Computed values

Ti3Ni2AgAl15 (Cm) by LDA (remark: doubtful: it includes the strain energy of another functional's geometry) => mixing enthalpy with respect to R3m TiNiAl$_{5}$ and R3m TiAgAl$_{5}$ 12.91 meV/atom